First-principles data

At the DD-PBE0 on HSE06 geometries level, Y on Al's site next to interstitial N in wurtzite AlN (P63mc) (charge +1, spin 1, about C1 symmetry, nucleus: Al with 4 N at 1.81 to 1.86 Å, 1.81 Å from the atom with the most spin) shows a ²⁷Al quadrupolar coupling constant of 12.2 MHz and a Voronoi atomic spin population ρ of 0.031 electrons.